Simulation summary

Formula; Space group; System; Method; Remark; Result
clean monoclinic HfO2(001) surface; -; etch step Cl2(g) → Cl (on 1 Hf and 1 O) + Cl (on 2 Hf) (Cl2 breaking its Cl-Cl bond), 1.06 nm² surface cell; HSE06-D3(BJ)//r2SCAN+rVV10; "not checked against measurements; a barrierless path may exist; a higher saddle may lie on the way; the saddle covers only a later part of the step; the saddle covers only part of the step; the saddle may be that of another motion; the surface is metastable, as it has a lower form"; reverse activation energy 0.44 eV
Na + Pd system (two neutral atoms in free space); -; ΔE = E_pair − ΣE_atom, lowest electronic state identified; scalar-relativistic CCSD(T); "not checked against measurements; less sure, as one determinant describes the pair poorly"; interaction energy at a separation of 0.7 Å 331.5 eV
the gas-phase dissociative ionization e⁻ + Ni(MeCp)(OH) → Ni(MeCp)⁺ + OH + 2 e⁻; -; -; B2GP-PLYP-D3(BJ)//ωB97X-D3(BJ); "not checked against measurements; a ground state's spin is unsure"; 0 K thermochemical limit for the reaction 10.77 eV
clean tungsten (110) surface; -; "HfCl4 adsorbed on a full inhibitor layer of tris(dimethylamino)(methyl)silane (bound by SiMe(NMe2)3 → SiC5H15N2* + C2H6N*; 1.3 per nm²), 1.48 nm² supercell"; transition-state theory on r2SCAN+rVV10; "not checked against measurements; with estimated vibrations"; "Arrhenius E_des for intact molecular desorption at 250 °C 0.36 eV; log10 of the frequency factor for molecular desorption in s⁻¹ at 250 °C 16.5; log10 of the molecular desorption rate constant in s⁻¹ at 150 °C 12.1; log10 of the molecular desorption rate constant in s⁻¹ at 250 °C 13.0"
alpha-quartz SiO2; P3221; F on O's site next to P on Si's site, in its lowest form at each charge; DD-r2SCAN; not checked against measurements; "algebraically smallest eigenvalue of P_ij, the elastic dipole tensor, in the 0 charge state (positive if the crystal expands) -0.2 eV; P_2 (q = 0), elastic dipole tensor eigenvalue with P_1 ≤ P_2 ≤ P_3 (positive for expansion) 3.8 eV; highest principal component of the elastic dipole tensor, P_max (charge state 0, positive for expansion of the host) 9.0 eV"
zinc blende Al0.75Sc0.25N with B on 4.17% of the cation sites; -; stress-free, one quasi-random Al34Sc12B2N48 cell; HSE06 on r2SCAN+rVV10 geometries; this method missed its lab check; computed band gap E_g (counting any defect levels) 3.97 eV
InGaZnO4 in the amorphous phase; -; "O atom (bonded to 1 In, 2 Ga and 1 Zn; 2.65 Å from the defect) at an O vacancy (charge 0; the missing O was bonded to 3 In and 1 Zn; nearest metals Zn at 1.6 Å, In at 2.0 Å, In at 2.3 Å, In at 2.5 Å and Zn at 3.0 Å)"; LAK on r2SCAN geometries; "such values missed their lab check; a learned potential made the glass; the sign means little, as η is near 1"; NQCC C_Q for ¹⁷O -0.97 MHz
interstitial H near the interface of SiO2 on Si(001) under 1.5% biaxial tension; -; 0.4 Å into the amorphous SiO2 from interface 1, bonded to 1 Si at charge +1, bonded to 1 H at charge -1, Fermi level at the VBM of Si, against H2 molecules; HISS; "one site in one model; includes a wider rearrangement of the stack; not checked against measurements"; formation energy of the +1 charge state -0.28 eV
substitutional nitrogen at the O site in the 180° polarization domain wall lying on (100) in Pca2_1 HfO2; -; with the tetragonal pattern reversed and the polar layers in register, charge -1, defect at (0.25, 0.25, 0.25) of the non-polar parent's cell, 4-fold O site, one defect per 51 Å² of wall, wall moving with oxygen crossing the cation plane; LDA on r2SCAN+rVV10 geometries; not checked against measurements; total barrier to moving the same area of domain wall with no defect present 0.124 eV
hydroxylated m-ZrO2(-111) surface (4.5 bridging OH/nm²); -; "reaction [C4H9S]* + Ru(tmm)(CO)3 → [C4H9S]Ru(tmm)(CO)2* + CO (Ru(tmm)(CO)3 = tricarbonyl(trimethylenemethane)ruthenium) at a full inhibitor layer of butanethiol (bound by BuSH + OH* → C4H9S* + H2O; 3.0 per nm²), 1.33 nm² supercell"; ωB97M-V//r2SCAN+rVV10; "not checked against measurements; an unconfirmed saddle"; "transition-state energy relative to the separated reactants 0.84 eV; energy barrier with respect to the adsorbed state 1.85 eV"
He + Al system (two neutral atoms in free space); -; ΔE = E_pair − ΣE_atom, lowest electronic state identified; scalar-relativistic ωB97M-V; not checked against measurements; "interaction energy at a separation of 2 Å 0.433 eV; interaction energy at a separation of 2.2 Å 0.243 eV; interaction energy at a separation of 2.4 Å 0.129 eV; interaction energy at a separation of 2.6 Å 0.064 eV; interaction energy at a separation of 2.8 Å 0.028 eV"
gaseous InMe(NMe3); -; name: methyl(trimethylamine)indium; ωB97M-V//ωB97X-D3(BJ); -; ground-state spin multiplicity (2S + 1) 1
surface formed by adsorbing HCl on bare AlN(10-10) at an areal density of 6.5 nm⁻²; -; reaction HCl(g) → HCl(surface, split or whole), 0.93 nm² surface cell; rev-vdW-DF2//r2SCAN+rVV10; not checked against measurements; "mean energy change of the reaction on going from zero to this coverage -3.01 eV; coverage-averaged reaction energy, 4.3 nm⁻² → this coverage -2.39 eV"
zinc-blende GaSb; -; substitutional Mg impurity at the Ga site (Mg(Ga)), q = -1, defect density 1×10²⁰ cm⁻³, without phonon-carrier scattering; PBEsol (partly with r2SCAN force constants) + T-matrix and Boltzmann transport; "the same calculation in r2SCAN missed its lab check on dopants that give free carriers; the defect's scattering is probably a little low; the host's gap nearly or wholly closes in this functional"; "κ_ph at T = 200 K 24.2 W/(m K); κ_ph at T = 400 K 13.2 W/(m K); κ_ph at T = 600 K 8.88 W/(m K)"
Sc in place of Ga paired with a vacancy of N at the 180° domain wall on (10-10) in wurtzite GaN; -; the zigzag inversion boundary IDB*, charge +1, defect at (0.333, 0.667, 0) and (0.333, 0.667, -0.5) of the non-polar parent's cell, one defect per 99 Å² of wall; r2SCAN+rVV10; "not checked against measurements; uncorrected for its images' field, which can attract the wall"; "defect binding energy at the domain wall, where positive values favor binding 0.413 eV; unsigned energy difference of the defect between the two domains 0.061 eV"
c-Si; -; C–Sb complex (C(Si)–Sb(Si)), charge 0, C3v symmetry, local vibrational mode: the only one, 2-fold degenerate; RPBE at r2SCAN's lattice; -; harmonic frequency calculated in the 64-atom host supercell with one k-point 658 cm^-1